- gaseous NbI3⁺, doublet, cation of: niobium triiodide: ωB97X-D3(BJ) zero-point energy 0.062 eV
- gaseous CBr2I, name: dibromoiodomethyl radical: ωB97X-D3(BJ) zero-point energy 0.148 eV
- gaseous CdI2⁻, doublet, anion of: cadmium diiodide: ωB97X-D3(BJ) zero-point energy 0.021 eV
- gaseous Pd(PF3)2, name: bis(trifluorophosphine)palladium: ωB97X-D3(BJ) zero-point energy 0.556 eV